Simulation summary

Within DFT-r2SCAN, Cd-site Ta (TaCd) in CdTe (net spin 1 μB at charge +2 and 2 μB at charge +1) (remark: such values missed their lab check) is found to have a Franck–Condon relaxation energy in charge state +2 after a vertical transition from charge state +1 of 0.21 eV, a Huang-Rhys parameter for charge state +2, from the relaxed geometry of charge state +1 of 15, an effective phonon energy ħΩ in charge state +2, along the +2/+1 configuration coordinate of 13 meV, a Franck–Condon relaxation energy in charge state +1 after a vertical transition from charge state +2 of 0.22 eV, a Huang-Rhys parameter for charge state +1, from the relaxed geometry of charge state +2 of 15 and an effective phonon energy ħΩ in charge state +1, along the +2/+1 configuration coordinate of 14 meV.

Within DFT-r2SCAN, Hf on Mg's site in MgO (Fm-3m) (net spin 1 μB at charge +1 and 2 μB at charge 0) (remark: such values missed their lab check) is found to have a Franck–Condon relaxation energy in charge state +1 after a vertical transition from charge state 0 of 1.21 eV, a Huang-Rhys parameter for charge state +1, from the relaxed geometry of charge state 0 of 19, an effective phonon energy ħΩ in charge state +1, along the +1/0 configuration coordinate of 56 meV, an effective phonon energy ħΩ in charge state 0, along the +1/0 configuration coordinate of 58 meV and an emission FWHM at 0 K for hole capture in charge state 0 of 0.67 eV.